First-principles data

Cd4OS3 (I-42m), (110) surface by DFT-r2SCAN -> E_surf 0.5 J m⁻²